Calculated properties

According to DFT-HSE06, the (11-20) surface of Ag6InAl [R-3] (3.8 Å film) has a computed VBM–CBM gap of 0.00 eV.

According to DFT-r2SCAN, ordered Sc$_{0.75}$Al$_{0.25}$N(010) [Pmmn, No. 59] (d$_{slab}$ = 11.1 Å) has a computed VBM–CBM gap of 0.82 eV.

According to WC, mixed-valence perovskite CsAuBr₃ (100) (3.8 Å film) (remark: doubtful: it includes the strain energy of another functional's geometry) has an E$_{surf}$ of 0.17 J/m2.

According to DFT (LDA), AgOF(010) [C2/m, No. 12] (d$_{slab}$ = 9.6 Å) (remark: doubtful: it includes the strain energy of another functional's geometry) has an E$_{surf}$ of 0.23 J/m2.

According to DFT-r2SCAN, neutral antisite Se on the S sublattice in Sc$_4$PSe$_2$S [P2/m, No. 10] (32-atom supercell) has an average outward relaxation of the first-neighbor shell around the defect of 0.091 angstrom and a maximum change in position of a host atom of 0.095 angstrom.

At the DFT-HSE06 level, Y substituting for La (11-fold site) in La2CoGe2 [C2/m] (1 in 12) shows a substitutional energy of 0.16 eV.

At the DFT-PBEsol level, Mn3Cr3Fe5Si5 [R3m] (remark: doubtful) shows an isotropic Poisson ratio (VRH) of 0.306, a polycrystalline longitudinal elastic wave velocity v$_l$ of 7.133 km s⁻¹, a S-wave velocity of the polycrystalline material of 3.771 km s⁻¹ and a Θ$_D$ (elastic) of 567.9 K.

According to MACE-MPA-0 (machine-learned potential), La$_2$Y$_3$Bi$_4$Sb (lanthanum yttrium bismuth antimonide) [Imm2, No. 44] has a formation energy per atom of -1.01 eV/atom.

According to DFT (LDA), intermetallic LiScAuAl(110) [F$\bar{4}$3m, No. 216] (d$_{slab}$ = 6.8 Å) has a computed VBM–CBM gap of 0.00 eV.

At the PET-OMat-S (machine-learned potential) level, the (100) surface of CuIn2AsTe2 [I-4m2] (6.5 Å film) shows an E$_{surf}$ of 0.40 J/m2.

At the DFT-HSE06 level, the (010) surface of NiAgSe3 [C2/m] (11.6 Å film) (remark: doubtful: it includes the strain energy of another functional's geometry) shows an E$_{surf}$ of 0.76 J/m2.

According to r²SCAN+D3(BJ), Ge$_4$C [P$\bar{1}$, No. 2] has an electronic density of states near the Fermi level (within about 0.4 eV) of 0.053 states/eV per atom.